Simulation summary

We ran PBEsol on gallium niobate (GaNbO₄) [I4̄m2] and found that its θD^el is 445.5 K.
When RuHfI₆ [P3̄1m] is calculated with PET-MAD-S 1.6+D3(BJ) (machine-learned potential), the incompressibility is 16 GPa.